First-principles data

Crystal, Space group, System, Method, Volume [Å3/atom]
cubic potassium hexafluorostannate(IV) (K₂SnF₆), "Fm3̄m, #225", -, PET-MAD-S 1.6 (machine-learned potential), 16.5
tetragonal CHN, "I4mm, #107", under an applied pressure of 4 GPa, r²SCAN+D3(BJ), 9.9